| formula | system | theory | remark | result |
|---|---|---|---|---|
| low-density a-InGaZnO4 (ρ = 5.53 g/cm³) | O atom (neighbours Ga at 1.81 Å (which has 4 O), Ga at 1.83 Å (4 O), In at 2.18 Å (6 O)), defect-free, quenched sample 5 | r²SCAN ΔSCF | not checked against measurements; a learned potential made the glass | O 1s core-level binding energy shift relative to the O average in the defect-free film -0.14 eV |
| α-cristobalite SiO2(101) with 4.9 single silanols per nm² | O atom (in C3H11HfO6Ti; bonded to H and Hf; one of 2 alike) of the adsorbed product of the step Hf-O-H* + Ti(OMe)4 → Hf-O-Ti(OMe)3* + MeOH (earlier: HfCl4 binds at O-H and loses Cl as HCl, then H2O replaces the grafted group's Cl with OH, releasing HCl (three times)), coverage 0.61 per nm² | r²SCAN ΔSCF on r²SCAN+rVV10 geometries | not checked against measurements; the product may have lower forms | XPS chemical shift of O 1s vs. O bonded to 2 H in H2O(g) -2.47 eV; initial-state term of ΔEB(O 1s) relative to O attached to 2 H in H2O gas 0.03 eV; core-hole screening part of the O 1s CLS relative to O coordinated to 2 H in an isolated H2O molecule -2.50 eV |